Simulation summary

r2SCAN+rVV10 predicts that the reaction O-H* + CoCp2 → O-Co(C5H5)* + CpH (CoCp2 = bis(cyclopentadienyl)cobalt) at a full inhibitor layer of acetic acid (bound by AcOH + OH* → C2H3O2* + H2O; 3.4 per nm²), less one molecule per cell, on amorphous SiO2 with 4.1 OH per nm² (1.45 nm² cell) (remark: one patch of a glass that a learned potential made; the slab has a lower form) has a r‡(H–C) for the reacting atoms of 1.38 Å, a r‡(Co–O) for the reacting atoms of 1.98 Å, a r‡(O–H) for the reacting atoms of 1.24 Å, a minimum reacting Co-C separation at the transition state among 5 of 2.11 Å and a reacting cobalt–carbon distance at the transition state, longest of 5 of 3.17 Å.
r2SCAN+rVV10 gives the reaction N-H* + Ru(EtCp)2 → N-Ru(EtCp)* + EtCpH (Ru(EtCp)2 = bis(ethylcyclopentadienyl)ruthenium) at a full inhibitor layer of dichlorodimethylsilane (bound by SiMe2Cl2 + H* → SiC2H6Cl* + HCl; 2.6 per nm²), less one molecule per cell, on amorphous Si3N4 with 4.3 NH2 and 4.3 NH per nm² (1.16 nm² cell) (remark: one patch of a glass that a learned potential made; the slab has a lower form) a r‡(H–C) for the reacting atoms of 1.38 Å, a r‡(Ru–N) for the reacting atoms of 2.18 Å, a r‡(N–H) for the reacting atoms of 1.36 Å, a minimum reacting Ru-C separation at the transition state among 5 of 2.17 Å and a reacting ruthenium–carbon distance at the transition state, longest of 5 of 3.05 Å.
r2SCAN+rVV10 gives the reaction O-H* + Ru(EtCp)2 → O-Ru(EtCp)* + EtCpH (Ru(EtCp)2 = bis(ethylcyclopentadienyl)ruthenium) at a full inhibitor layer of (dimethylamino)trimethylsilane (bound by SiMe3(NMe2) + H* → SiC3H9* + C2H7N; 2.5 per nm²), less one molecule per cell, on disordered RuO$_2$ adlayer on Ru(0001) with surface OH coverage of 3.8 per nm² (model of native RuOx on Ru) (lateral cell area: 1.57 nm²) (remark: an unconfirmed saddle; its electronic state is in doubt; one patch of a glass that a learned potential made) a r‡(H–C) for the reacting atoms of 1.31 Å, a r‡(Ru–O) for the reacting atoms of 2.01 Å, a r‡(O–H) for the reacting atoms of 1.28 Å, a minimum reacting Ru-C separation at the transition state among 5 of 2.19 Å and a reacting ruthenium–carbon distance at the transition state, longest of 5 of 3.04 Å.
r2SCAN+rVV10 gives the reaction O-H* + Mo(MeCp)(CO)2(NO) → O-Mo(CO)2(NO)* + MeCpH (Mo(MeCp)(CO)2(NO) = dicarbonyl(methylcyclopentadienyl)(nitrosyl)molybdenum) at a full inhibitor layer of (dimethylamino)trimethylsilane (bound by SiMe3(NMe2) + H* → SiC3H9* + C2H7N; 2.7 per nm²), less one molecule per cell, on amorphous Al$_2$O$_3$ surface with an OH density of 7.2 nm⁻² (lateral cell area: 1.11 nm²) (remark: an unconfirmed saddle; one patch of a glass that a learned potential made; the slab has a lower form) a r‡(H–C) for the reacting atoms of 1.25 Å, a r‡(Mo–O) for the reacting atoms of 2.04 Å, a r‡(O–H) for the reacting atoms of 1.43 Å, a minimum reacting Mo-C separation at the transition state among 5 of 2.61 Å and a reacting molybdenum–carbon distance at the transition state, longest of 5 of 3.30 Å.